lone Ge ad-atom on Hf(0001) by r2SCAN+rVV10 (remark: this method missed its lab check on barriers; the slab's magnetism may be an artefact) → surface migration energy by the hopping mechanism, easiest direction 0.321 eV